Computed values

When orthorhombic Ga2Sn4BiAs (space group Aem2, No. 39) is calculated with hybrid DFT (HSE06) (remark: doubtful: it includes the strain energy of another functional's geometry), the energy per atom referenced to the I-4 atomic arrangement is 12.83 meV/atom. We ran SG4 on Cd2SnGeP4 (space group Fmm2) and found that its energy per atom referenced to the I-4 atomic arrangement is 39.82 meV/atom. When orthorhombic CuHg2GaS4 (space group Fmm2, No. 42) is calculated with SevenNet-l3i5 (machine-learned potential), the energy per atom referenced to the I-4 atomic arrangement is 14.79 meV/atom. When orthorhombic copper zinc germanium sulfide (Cu2ZnGeS4) (space group Aem2, No. 39) is calculated with hybrid DFT (HSE06) (remark: doubtful: it includes the strain energy of another functional's geometry), the energy per atom referenced to the I-4 atomic arrangement is 9.876 meV/atom. When orthorhombic InGa2AlSb4 (space group Fmm2, No. 42) is calculated with DFT (LDA), the energy per atom referenced to the I-4 atomic arrangement is 2.294 meV/atom. When orthorhombic BeHgGe2P4 (space group Aem2, No. 39) is calculated with B3LYP (remark: doubtful: it includes the strain energy of another functional's geometry), the energy per atom referenced to the I-4 atomic arrangement is 27.94 meV/atom. We ran DFT (r2SCAN) on monoclinic NaLiInGaS4 (space group C2, No. 5) (remark: doubtful: it includes the strain energy of another functional's geometry) and found that its energy per atom referenced to the I-4 atomic arrangement is 42.23 meV/atom. When orthorhombic Ag4Cl2IBr (space group Fmm2, No. 42) is calculated with GFN1-xTB (tight binding), the energy per atom referenced to the I-4 atomic arrangement is 1.355 meV/atom. When orthorhombic Ag2CuInS4 (space group Ama2, No. 40) is calculated with hybrid DFT (HSE06) (remark: doubtful: it includes the strain energy of another functional's geometry), the energy per atom referenced to the I-4 atomic arrangement is 11.12 meV/atom. When orthorhombic AgLiIn2Te4 (space group Aem2, No. 39) is calculated with DFT (r2SCAN) (remark: doubtful: it includes the strain energy of another functional's geometry), the energy per atom referenced to the I-4 atomic arrangement is 33.01 meV/atom. When BeCdSnO4 (space group P-421m) is calculated with PBE0 (remark: doubtful: it includes the strain energy of another functional's geometry), the energy per atom referenced to the I-4 atomic arrangement is 154.1 meV/atom. We ran DFT (LDA) on Li2BeSiTe4 (space group Fmm2) (remark: doubtful: it includes the strain energy of another functional's geometry) and found that its energy per atom referenced to the I-4 atomic arrangement is 47.99 meV/atom. When orthorhombic Ag2ZnCl4 (space group Fmm2, No. 42) is calculated with GFN1-xTB (tight binding), the energy per atom referenced to the I-4 atomic arrangement is -7.158 meV/atom. When monoclinic SnGeSi6 (space group C2, No. 5) (ordered C2 structure) is calculated with HSEsol (remark: doubtful: it includes the strain energy of another functional's geometry), the energy per atom referenced to the I-4 atomic arrangement is -1.783 meV/atom. We ran hybrid DFT (HSE06) on orthorhombic MgBeSnPbP4 (space group Ama2, No. 40) (remark: doubtful: it includes the strain energy of another functional's geometry) and found that its energy per atom referenced to the I-4 atomic arrangement is 35.82 meV/atom. We ran HSEsol on orthorhombic CdHgZn2S4 (space group Ama2, No. 40) (remark: doubtful: it includes the strain energy of another functional's geometry) and found that its energy per atom referenced to the I-4 atomic arrangement is 14.94 meV/atom. We ran DFT (r2SCAN) on triclinic Mg4SeSTe2 (space group P1, No. 1) and found that its energy per atom referenced to the I-4 atomic arrangement is 14.90 meV/atom. When BeZnGe2N4 (space group I-42m) is calculated with DFT (r2SCAN), the energy per atom referenced to the I-4 atomic arrangement is -3.178 meV/atom. We ran DFT (PBEsol) on ZnGa2Po4 (space group Fmm2) and found that its energy per atom referenced to the I-4 atomic arrangement is 4.088 meV/atom. We ran DFT (PBEsol) on monoclinic BeAg2SiS4 (space group C2, No. 5) (ordered C2 structure) and found that its energy per atom referenced to the I-4 atomic arrangement is 91.14 meV/atom. We ran TM on orthorhombic BeHgPbSe4 (space group Ama2, No. 40) (remark: doubtful: it includes the strain energy of another functional's geometry) and found that its energy per atom referenced to the I-4 atomic arrangement is 33.17 meV/atom. We ran DFT (PBEsol) on orthorhombic Cu2InBSe4 (space group Fmm2, No. 42) (remark: doubtful: it relaxed to a cell whose proportions differ from the given one's by over 8%) and found that its energy per atom referenced to the I-4 atomic arrangement is -7.208 meV/atom. When orthorhombic Li2TlGaSe4 (space group Fmm2, No. 42) is calculated with PET-OMAD-S (machine-learned potential), the energy per atom referenced to the I-4 atomic arrangement is 5.267 meV/atom. When MgZnSn2As4 (space group Ama2) is calculated with DFT (r2SCAN), the energy per atom referenced to the I-4 atomic arrangement is 30.28 meV/atom. We ran DFT (r2SCAN) on orthorhombic BeAg2GeSe4 (space group Fmm2, No. 42) and found that its energy per atom referenced to the I-4 atomic arrangement is 57.16 meV/atom. When orthorhombic MgCdSi2As4 (space group Aem2, No. 39) is calculated with DFT (r2SCAN), the energy per atom referenced to the I-4 atomic arrangement is 50.74 meV/atom. We ran PBE0 on triclinic Al4Si2SeS (space group P1, No. 1) (remark: doubtful: it includes the strain energy of another functional's geometry) and found that its energy per atom referenced to the I-4 atomic arrangement is 41.75 meV/atom. We ran vdW-DF3-opt1 on BeZnSi2P4 (space group Aem2) (remark: doubtful: it includes the strain energy of another functional's geometry) and found that its energy per atom referenced to the I-4 atomic arrangement is 38.30 meV/atom. When orthorhombic Ag2InAsS4 (space group Ama2, No. 40) is calculated with mBEEF (remark: doubtful: it includes the strain energy of another functional's geometry), the energy per atom referenced to the I-4 atomic arrangement is -35.78 meV/atom. When orthorhombic BeCu2SnSe4 (space group Fmm2, No. 42) is calculated with PET-OMat-S (machine-learned potential), the energy per atom referenced to the I-4 atomic arrangement is 7.834 meV/atom. We ran PBEsol+D3 on triclinic MgAg2GeSe4 (space group P1, No. 1) (remark: doubtful: it includes the strain energy of another functional's geometry) and found that its energy per atom referenced to the I-4 atomic arrangement is 13.67 meV/atom. We ran DFT (r2SCAN) on orthorhombic NaAgIn2Se4 (space group Aem2, No. 39) (remark: doubtful: it includes the strain energy of another functional's geometry) and found that its energy per atom referenced to the I-4 atomic arrangement is 42.67 meV/atom.